AM05 run on Ge13C [I-4m2] (remark: doubtful: it includes the strain energy of another functional's geometry) finished: formation energy = 0.21 eV atom⁻¹